Simulation summary

Formula & System & Functional & Remark & Result \\
\hline
amorphous InGaZnO4 generated with a cooling rate of 3 K/ps & Ga atom (bonded to 4 O; 3.51 Å from the defect) at an O vacancy holding two H (charge +2; as one H on metal and a hydroxyl; the missing O was bonded to 1 In, 1 Ga and 2 Zn; nearest metals Ga at 1.9 Å, Zn at 2.1 Å, Zn at 2.5 Å, In at 2.6 Å and Ga at 3.5 Å) & HSE06 on r²SCAN geometries & such values missed their lab check; a learned potential made the glass; includes a lasting rearrangement of the glass & quadrupole coupling C_Q of ⁷¹Ga 9.3 MHz \\
a regular O atom near the interface of amorphous Al2O3 on amorphous In3GaZn2O8 & 0.4 Å into the amorphous Al2O3 from interface 1, total charge +1, reaction: O-H → H on another O, sought towards the channel's middle & HISS + transition-state theory with a kT/h prefactor & one path at one site in one model; may include a change elsewhere in the stack; not checked against measurements & log10 of the zero-point-corrected reverse rate per second (at 125 °C) 0.3; log10 of the zero-point-corrected reverse rate per second (at 400 °C) 5.7 \\
1:2:2 reaction of gaseous Mo(CO)6, SiHCl3 and H2 yielding one formula unit of solid MoSi2 plus 6 CO(g) and 6 HCl(g) & - & RPBE//rev-vdW-DF2 & this method missed its lab check, putting depositions too far uphill & electronic reaction energy 7.43 eV; reaction free energy with each gas at 1 bar (200 °C) 2.39 eV; reaction free energy with each gas at 1 bar (300 °C) 1.41 eV; reaction free energy with each gas at 1 bar (400 °C) 0.45 eV \\
adsorbed C2H6 on Si-terminated NbSi2(10-12) & - & detailed balance with unit sticking on rev-vdW-DF2 & this method missed its lab check on binding energies & log10 of the desorption rate constant in s⁻¹ (200 °C) 11.8; log10 of the desorption rate constant in s⁻¹ (300 °C) 12.1; log10 of the desorption rate constant in s⁻¹ (400 °C) 12.2 \\